{"compound": "Mg₂H₃F", "space_group": "Imma, orthorhombic", "method": "DFT-PBEsol", "static εr": 8.8}
{"compound": "Na₃ScIn₂S₆", "space_group": "C2/m, monoclinic", "method": "DFT-PBEsol", "static εr": 15.6}
{"compound": "half-Heusler VCoSn", "space_group": "F-43m", "method": "DFT-PBEsol", "remark": "doubtful", "static εr": 47.9}
{"compound": "half-Heusler HfPtGe", "method": "DFT (LDA)", "static εr": 19.9}